When N₂H₄ on Mo(321) with 6.3 preadsorbed Br atoms per nm² (surface cell area 1.11 nm²) is calculated with rev-vdW-DF2, the shortest bond from adsorbate N to surface Mo is 2.27 Å, the N-H bond length within the adsorbate is 1.03 Å and the N-N bond length within the adsorbate is 1.47 Å.